{"formula": "bare (-111) surface of monoclinic ZrO2", "case": "etch step CF4(g) → CF3 (on 1 O) + F (on 1 Zr) (CF4 breaking its C-F bond), in-plane supercell area: 1.33 nm2", "xc": "r2SCAN+rVV10", "fluorine-carbon distance in the transition-state geometry, for the bond that breaks [Å]": 1.86, "lower bound on the imaginary-mode wavenumber of the transition state [cm⁻¹]": 376}